HSE06 hybrid DFT predicts that Hg_Ga in tetragonal Ti3Cu2Ga (space group No. 123) (substitution level 1/4) has a density of states within about 0.4 eV of the Fermi energy of 0.791 states/eV per atom.

r2SCAN meta-GGA predicts that trigonal Y2Pt4InAl (space group No. 164) has an enthalpy of formation of -1.16 eV/atom.

vdW-DF3-opt1 predicts that hexagonal Ca5ZnPb3 (space group No. 193) (remark: doubtful: it includes the strain energy of another functional's geometry) has an enthalpy of formation of -0.55 eV/atom.

HSEsol predicts that Mn_Zn in trigonal Cd3ZnS3Te (space group No. 156) (substitution level 1/4) has a calculated largest energy gap near the Fermi level of 0.584 eV, a calculated energy of the lowest unoccupied state relative to the highest occupied state of 0.584 eV, a net μ_spin per cell of 5 μ_B and a highest spin moment of any atom of 4.510 μ_B.

r2SCAN meta-GGA predicts that In_Cu (site 1 of 2) in kesterite-type Cu2ZnGeS4 (substitution level 1/8) has an a-axis length of 5.398 Å, a cell parameter along the c axis of 10.66 Å, an avg. dopant–NN distance (4 neighbors) of 2.478 Å and a relative change in mean atomic volume of 4.814 %.

r2SCAN meta-GGA gives Co_Ga^{×} in tetragonal Ti2Co2Ni2GaAl (space group No. 115) (32-atom supercell, referenced to the pure elements) a formation enthalpy of 1.55 eV.

r2SCAN+rVV10 predicts that Pb_In in chalcopyrite AgInS2 (substitution level 1/8) has a substitution energy of 1.62 eV.

DFT (PBEsol) predicts that the (010) surface plane of orthorhombic MgVO3 (space group No. 63) (d_slab = 10.1 Å) has an E_surf of 0.81 J/m².

DFT (PBEsol) predicts that Mo_Al^{×} (site 2 of 4) in trigonal WMoCuAl9 (space group No. 149) (36-atom supercell, referenced to the pure elements) has a formation enthalpy of -0.19 eV.

PBEsol+DMFT gives tetragonal Ta3Mo (space group No. 129) a calculated Eg of 0.00 eV.

r2SCAN meta-GGA gives Al_i^{×} in triclinic CdAl2S3Se (space group No. 1) (periodic cell with 35 atoms) a calculated largest energy gap near the Fermi level of 1.093 eV and a calculated energy of the lowest unoccupied state relative to the highest occupied state of 0.441 eV.

r2SCAN meta-GGA gives V_Zn^{×} (site 1 of 3) in trigonal ordered Mg0.125Zn0.875S (space group No. 156) (periodic cell with 32 atoms) a calculated largest energy gap near the Fermi level of 2.880 eV and a calculated energy of the lowest unoccupied state relative to the highest occupied state of 0.000 eV.

PBEsol+SOC gives trigonal W2CrSe4Te2 (space group No. 156) (remark: not the ground state; doubtful) a calculated largest energy gap near the Fermi level of 0.605 eV and a calculated energy of the lowest unoccupied state relative to the highest occupied state of 0.605 eV.

r2SCAN+rVV10 gives tetragonal Zr4CoIrPt2Cu4Al4 (space group No. 121) a density of states within about 0.4 eV of the Fermi energy of 0.504 states/eV per atom and an excess enthalpy over a mechanical mixture of P-4m2 Zr2IrPtCu2Al2 and P-4m2 Zr2CoPtCu2Al2 of -3.027 meV atom⁻¹.

rVV10 predicts that V_S^{×} (site 4 of 4) in trigonal Ti3S4Se2 (space group No. 156) (36-atom supercell, referenced to the pure elements) has a formation enthalpy of 2.83 eV.

r2SCAN meta-GGA gives the (11-20) surface plane of 3R-CaGe2 (space group No. 166) (d_slab = 9.9 Å) a work function of 3.73 eV.

DFT (PBEsol) gives Si_Ge (8-fold site) in tetragonal CaZn4Ge3 (space group No. 123) (substitution level 1/12) a density of states within about 0.4 eV of the Fermi energy of 0.222 states/eV per atom.

r2SCAN meta-GGA gives Ga_As^{×} (site 1 of 4) in monoclinic In4Ga3P3As4 (space group No. 8) (periodic cell with 42 atoms) a calculated energy of the lowest unoccupied state relative to the highest occupied state of 0.000 eV.

r2SCAN meta-GGA gives Rh_In^{×} in tetragonal Ir3RhIn4 (space group No. 139) (periodic cell with 32 atoms) a mean outward NN displacement Δr around the defect of -0.023 Å and a maximum host-atom displacement of 0.101 Å.

DFT (PBEsol) predicts that the (100) surface plane of orthorhombic IrAl3 (space group No. 62) (d_slab = 10.6 Å) has a work function of 4.94 eV.

r2SCAN meta-GGA gives the (001) surface of Ta5Ru6Pt (space group Immm) (6.3 Å film) a work function of 4.82 eV.

r2SCAN meta-GGA predicts that the (100) surface of TiNbGe2Si2 (space group C2) (6.4 Å film) has a work function of 4.27 eV.

r2SCAN+SOC predicts that the (10-10) surface of Nb6CN2 (space group P-31m) (9.2 Å film) has a work function of 3.54 eV.

DFT-LDA predicts that Bi_Te (next to 4 Hg) in orthorhombic MgCd2Hg2Te5 (space group No. 22) (substitution level 1/15) has a calculated energy of the lowest unoccupied state relative to the highest occupied state of 0.000 eV.

MACE-MPA-0 (machine-learned potential) gives the (100) surface plane of tetragonal LiAgSO4 (space group No. 82) (d_slab = 10.1 Å) an E_surf of 0.29 J/m².

r2SCAN+rVV10 gives monoclinic Sr2CuAsO (space group No. 11) a hole effective mass mh* harmonically averaged over directions of 0.319 m_e.

HSE06 hybrid DFT gives V_Te^{×} (site 3 of 4) in a sheet of ReTe2 (periodic cell with 36 atoms) an ionization energy of 4.80 eV.

SOGGA predicts that the (010) surface of Au2ZnAl2 (space group Pmmn) (8.7 Å film) has a work function of 4.47 eV.

HSE03 predicts that Ga2Al3PAs4 (space group Imm2) has a calculated Eg of 1.89 eV.

PBE0-1/3 predicts that Mn_Li in monoclinic LiBaBO3 (space group No. 14) (substitution level 1/4) has a calculated energy of the lowest unoccupied state relative to the highest occupied state of 2.971 eV, a net μ_spin per cell of 4 μ_B and a highest spin moment of any atom of 4.091 μ_B.

GAM gives tetragonal YHfIr2 (space group No. 123) a density of states within about 0.4 eV of the Fermi energy of 0.624 states/eV per atom.

r2SCAN+D3(BJ)-ATM predicts that CdGe2O5 (space group P-1) has an enthalpy of formation of -1.74 eV/atom.